First-principles data

DFT-HSE06 run on Al8InScY2N12 (No. 8) (remark: doubtful: it includes the strain energy of another functional's geometry) finished: formation energy referenced to the Cm phases of YScAl4N6 and YInAl4N6 = -1.682 meV/atom